Calculated properties

1. w-Al0.67Sc0.33N(0001) capacitor (Au(001) electrodes, shorted, V = 0), 8 cation planes thick, ordered alloy with zigzag chains of the rarer cation, fcc Au strained to fit the film, abrupt single-domain model, at the interface that the polarization points away from: r2SCAN+rVV10 (remark: not checked against measurements) distance between the film's outermost cation plane and the first electrode plane 2.59 Å, rumpling of the electrode's first atomic plane 0.52 Å, net Bader charge on the half of the electrode adjacent to the interface 0.83 e/nm², avg. Bader charge, outermost film N -1.89 e, maximum height of the film's N atoms above its outermost cation plane 0.54 Å
2. the aqueous cleavage of the Si-H bond of SiH(SiH3)(OH)-H (a cluster model of silicon) by OH⁻, 3 further explicit waters, etchant at 1 mol/L, an alternative to the lowest path found, associative path: DLPNO-CCSD(T)/CBS//B3LYP-D4 plus ωB97M-V/SMD solvation (remark: this method missed its lab check) ΔG‡ at 25 °C (maximum rise in G from the reactants or any prior minimum) 63.6 kJ/mol
3. α-cristobalite SiO2(101) with 4.9 Q³ silanols/nm², C atom (in a molecule with no bond to the surface; bonded to 2 H, N and C) of intact adsorbed HNEtMe, coverage 0.61 per nm²: PBEsol ΔSCF on r2SCAN+rVV10 geometries (remark: not checked against measurements; at best metastable, as a reacted form is lower) core-level C 1s binding-energy shift (relative to C bonded to 2 H, N and C in gaseous HNEtMe) 0.26 eV
4. clean Si(111)-(2×2) adatom reconstruction, reaction SnCl4(g) → SnCl3* + Cl* (dissociative adsorption; SnCl3 goes to the Si rest atom and Cl to the Si adatom) at an adatom and the nearest rest atom (bare Si and bare Si), 1.54 nm² cell: r2SCAN+rVV10 Δμz (outward), adsorbed-product state minus pre-step surface -0.50 e Å
5. 4H-silicon carbide, Si_C-Si_C pair, in its lowest form at each charge: r2SCAN meta-GGA (remark: not checked against measurements) lowest principal value of the defect elastic dipole, q = +2, Fermi energy at the valence-band maximum (expansion positive) 17.5 eV, middle of the three eigenvalues of the elastic dipole P, charge state q = +2, Fermi level pinned at the VBM, P > 0 for expansion 45.9 eV, most positive principal value of the elastic dipole tensor for charge state +2, Fermi level pinned at the VBM (positive for an expansive defect) 52.9 eV
6. amorphous oxide of Ga and Zn in the atomic ratio 1:1, Ga atom (bonded to 6 O; 2.73 Å from the defect) at interstitial H (charge +1; as a hydroxyl; nearest metals Ga at 2.3 Å, Ga at 2.3 Å, Zn at 2.4 Å, Ga at 2.7 Å and Zn at 3.0 Å): LAK on r2SCAN geometries (remark: such values missed their lab check; a learned potential made the glass; includes a lasting rearrangement of the glass) ⁷¹Ga NMR quadrupolar coupling parameter C_Q 10.1 MHz
7. rutile titanium dioxide (P4_2/mnm, tetragonal), Ir_Ti center, net spin 0 μB at charge -1 and 1 μB at charge -2: HSE06 + one-dimensional multiphonon theory (remark: depends on the cell's size; from an extrapolated curve; such values missed their lab check badly, and real capture can be far faster) direct multiphonon-emission cross section for conduction-band electron capture at 300 K, q = -1 4.9e-16 cm², direct multiphonon-emission cross section for conduction-band electron capture at 150 K, q = -1 3.4e-16 cm², direct multiphonon-emission cross section for conduction-band electron capture at 450 K, q = -1 5.9e-16 cm², electron capture coefficient Cn at 300 K by direct multiphonon capture, initial charge state -1 6.1e-09 cm³/s, thermal activation energy of σn near 300 K, electron capture at q = -1 0.01 eV
8. aqueous cleavage of the Si-N bond of Si(OSi(OH)3)(OH)2-NHSiH3 (a cluster model of nitride with silica on it) by F⁻ with NH4⁺, 3 further explicit waters, etchant at 1 mol/L, its parts already together, associative path: PBE0-D3(BJ)/SMD//B3LYP-D4 (remark: this method missed its lab check) ΔG of the product complex vs. separated reactants (25 °C) -19.2 kJ/mol
9. oxygen vacancy (V_O) close to the interface of arsenic-terminated GaAs(001) with Al2O3, 1.8 Å into the amorphous Al2O3 from interface 1, the upper As-terminated (001) face of GaAs against Al2O3, total charge +2, reaction: H in the O vacancy + H on a nearby anion → the vacancy + H2: r2SCAN + harmonic transition-state theory (remark: one path at one site in one model; a carrier stays in the bands, so the reacting atoms have another charge; a lower spin state wasn't relaxed; only H's modes are counted, with one too many at the saddle; no tunnelling; not checked against measurements) forward H/D kinetic isotope effect at 125 °C 1.2, forward H/D kinetic isotope effect at 400 °C 1.1, kH/kD for the reverse reaction at 125 °C 0.8, kH/kD for the reverse reaction at 400 °C 1.0
10. a-HfO2/ML-MoS2, O atom (bonded to 2 Hf at 1.97 to 1.98 Å with an angle of 102°; 0.0 Å from the defect's centre; 1.2 Å into the amorphous HfO2 from the interface) at an O dangling bond (backed by two Hf) (charge -1; 1.2 Å into the amorphous HfO2 from the interface) in a stack: HSE06 ΔSCF on HSE06+D3(BJ) geometries (remark: atoms' shifts narrowly missed their lab check; one small model of the interface) EB − ⟨EB⟩ for O 1s (average taken inside the amorphous HfO2 without the defect) -1.62 eV
11. (Li, P)-codoped GaN in the rocksalt structure (12.5% and 12.5% of cation sites, respectively), stress-free, one quasi-random Ga36Li6P6N48 cell: r2SCAN+rVV10 V per cation 18.36 Å^3
12. second transition state for Ti–O bond cleavage by aqueous Cl⁻ in the TiO2 cluster model Ti(OH)3-OTi(OH)3, 3 further explicit waters, etchant at 1 mol/L, a path on which the metal first binds the new group; at this point: Ti-O breaks: ωB97M-V/SMD//B3LYP-D4 WBI of the Ti–O bond to the leaving group 0.03